Computed values

r2SCAN + transition-state theory with r2SCAN vibrations gives yttrium silicide (YSi) [No. 63] (0.2 at% Y above stoichiometry) (remark: this method missed its lab check on diffusion in compounds; a lower path may exist) a -d ln D/d(1/kBT) at 300 °C, D being the net-transport (not tracer) diffusivity of Y along b of 4.12 eV, a log10 D_Y (cm²/s) at 100 °C, ∥ b, net transport, not tracer of -57.5, a log10 D_Y (cm²/s) at 300 °C, ∥ b, net transport, not tracer of -38.0, a log10 D_Y (cm²/s) at 400 °C, ∥ b, net transport, not tracer of -32.6, a D0 of Y for net transport (not tracer), ∥ b of 0.02 cm²/s and a ΔV* for Y diffusion ∥ b (net transport, not tracer) of 0.93 atomic volumes.